Task: estimate the r²SCAN+rVV10 with HSE06 band edges result for a rhombohedral GeTe(112̄0)/trigonal Te(101̄0) junction.
Answer: hole barrier from GeTe into Te 0.461 eV and electron barrier from Te into GeTe 0.754 eV

Q: What does r²SCAN+rVV10 with HSE06 band edges give for an orthorhombic GdGaO₃(100)/tetragonal CuGaS₂(110) junction (remark: 4f levels left out)?
A: The hole barrier from GdGaO₃ into CuGaS₂ is -3.01 eV and the electron barrier from CuGaS₂ into GdGaO₃ is 0.634 eV.

Q: What does r²SCAN+rVV10 with HSE06 band edges give for a cubic NbFeSb(110)/cubic BaSnO₃(110) junction?
A: The hole barrier from NbFeSb into BaSnO₃ is 2.58 eV and the electron barrier from BaSnO₃ into NbFeSb is 1.25 eV.

Q: What does r²SCAN+rVV10 with HSE06 band edges give for a cubic LuN(100)/rhombohedral Al₂O₃(0001) junction?
A: The hole barrier from LuN into Al₂O₃ is 3.75 eV and the electron barrier from Al₂O₃ into LuN is -3.38 eV.

Q: What does r²SCAN+rVV10 with HSE06 band edges give for a monoclinic ScNbO₄(010)/rhombohedral AlF₃(011̄2) junction?
A: The hole barrier from ScNbO₄ into AlF₃ is 3.03 eV and the electron barrier from AlF₃ into ScNbO₄ is -2.58 eV.

Q: What does r²SCAN+rVV10 with HSE06 band edges give for P21/c NdSe2(10-2) on Pnma BaCu2Se2(001) (remark: 4f levels left out)?
A: The hole barrier from NdSe₂ into BaCu₂Se₂ is -0.0646 eV and the electron barrier from BaCu₂Se₂ into NdSe₂ is -1.31 eV.

Q: What does r²SCAN+rVV10 with HSE06 band edges give for a rhombohedral CuCrO₂(11̄02)/monoclinic Ga₂O₃(100) junction, lattice match 2?
A: The hole barrier from CuCrO₂ into Ga₂O₃ is 2.73 eV and the electron barrier from Ga₂O₃ into CuCrO₂ is 1.82 eV.

Q: What does r²SCAN+rVV10 with HSE06 band edges give for Fm-3m NaCl(100) on F-43m AlAs(100)?
A: The hole barrier from NaCl into AlAs is -4.18 eV and the electron barrier from AlAs into NaCl is 0.523 eV.

Task: estimate the r²SCAN+rVV10 with HSE06 band edges result for a tetragonal Cu₂CdSnS₄(001)/cubic AlP(100) junction.
Answer: hole barrier from Cu₂CdSnS₄ into AlP -0.706 eV and electron barrier from AlP into Cu₂CdSnS₄ -1.90 eV

Task: estimate the r²SCAN+rVV10 with HSE06 band edges result for a tetragonal Zr₃GeO₈(001)/orthorhombic ZrO₂(100) junction.
Answer: hole barrier from Zr₃GeO₈ into ZrO₂ -0.327 eV and electron barrier from ZrO₂ into Zr₃GeO₈ -0.112 eV

Q: What does r²SCAN+rVV10 with HSE06 band edges give for a tetragonal Mg₂NF(001)/cubic BaZrO₃(100) junction?
A: The hole barrier from Mg₂NF into BaZrO₃ is 1.00 eV and the electron barrier from BaZrO₃ into Mg₂NF is -0.00664 eV.

Q: What does r²SCAN+rVV10 with HSE06 band edges give for a cubic VFeSb(110)/cubic BaSnO₃(110) junction?
A: The hole barrier from VFeSb into BaSnO₃ is 2.54 eV and the electron barrier from BaSnO₃ into VFeSb is 1.40 eV.

Q: What does r²SCAN+rVV10 with HSE06 band edges give for Pnma InSbS3(001) on P4/nmm SrTiN2(001)?
A: The hole barrier from InSbS₃ into SrTiN₂ is -1.91 eV and the electron barrier from SrTiN₂ into InSbS₃ is -1.67 eV.

Q: What does r²SCAN+rVV10 with HSE06 band edges give for a rhombohedral ZnPtF₆(011̄2)/rhombohedral Sr₃P₂O₈(011̄2) junction, lattice match 2?
A: The hole barrier from ZnPtF₆ into Sr₃P₂O₈ is -0.859 eV and the electron barrier from Sr₃P₂O₈ into ZnPtF₆ is -4.13 eV.

Q: What does r²SCAN+rVV10 with HSE06 band edges give for a cubic Mg₂Ge(111)/orthorhombic Sb₂Se₃(100) junction?
A: The hole barrier from Mg₂Ge into Sb₂Se₃ is 1.10 eV and the electron barrier from Sb₂Se₃ into Mg₂Ge is 0.180 eV.

Task: estimate the r²SCAN+rVV10 with HSE06 band edges result for P42/nmc HfO2(100) on P-31m CaSb2O6(10-12).
Answer: hole barrier from HfO₂ into CaSb₂O₆ 0.631 eV and electron barrier from CaSb₂O₆ into HfO₂ 2.13 eV